DFT results

Formula & Case & Theory & Shortest distance from the central arsenic atom to a ligand chlorine atom [Å] & Longest As–Cl distance from the central atom to a ligand [Å] & Distance between the arsenic and nitrogen atoms [Å] & Cl–As–Cl valence angle [deg] & Minimum bond angle θ(Cl–As–N) [deg] & Largest Cl–As–N bond angle [deg] \\
\hline
gaseous AsCl2(NEtMe) & name: dichloro(ethylmethylamino)arsine & ωB97X-D3(BJ) & 2.171 & 2.205 & 1.797 & 97 & 99 & 101 \\